half-Heusler MgCuBi by HSE06 → computed band gap with spin-orbit coupling 0.00 eV